First-principles data

* ScTi2Co3 in P4/mmm, (110) surface, slab: large: DFT-r2SCAN adsorption energy of OH by r2SCAN -2.33 eV
* Sn4Ti6Zr in R-3m, #166, (0001) facet, slab: large: DFT-r2SCAN adsorption energy of OH by r2SCAN -2.314 eV